Calculated properties

compound & space group & method & calculated band gap [eV] \\
\hline
RbLiTeCl$_{6}$ & P312, No. 149 & HSE06 & 3.95 \\